Crystal & Method & Remark & Conduction-band offset (KTa0.5Nb0.5O3 minus La0.5Y0.5Ga0.25Sc0.75O3) [eV] \\
\hline
interface of La0.5Y0.5Ga0.25Sc0.75O3 with KTa0.5Nb0.5O3 on YScO3(001) & a dielectric-dependent hybrid with spin–orbit coupling & this method failed a lab check: barrier for electrons & -3.168 \\